Simulation summary

- Mo3AsP2 (space group R32): LAK computed band gap 0.00 eV
- Zr2CO (space group R3m), using the Ti2CO cell parameters: revTPSS computed band gap 0.00 eV
- Sr3Ca3Pt3Ag2Au (space group C2), ε_biax = +2.4% in the (100) plane: DFT-r2SCAN computed band gap 0.00 eV
- ordered Mg0.5Zn0.5O (space group P4/mmm), uniaxial strain ∥ [110]: +0.5%: DFT-HSE06 computed band gap 3.42 eV; vs measured: Mg0.5Zn0.5O (alloy): band gap = 4.5 eV (film, metastable solid solution)